When CuPtRh<sub>2</sub> (space group I4/mmm, No. 139) (lattice fixed to that of IrRh<sub>2</sub>Pt) is calculated with DFT (r2SCAN), the mean density of states in a window of roughly ±0.2 eV centred on E<sub>F</sub> is 1.094 states/eV per atom, the average Fermi velocity is 2.692 10⁵ m/s, the Drude plasma energy ħω_p averaged over directions is 4.446 eV, the free-carrier plasma energy in the ab plane is 5.010 eV, the c-axis Drude plasma frequency is 3.017 eV and the orientation-averaged ρλ product is 9.786 10⁻¹⁶ Ω m².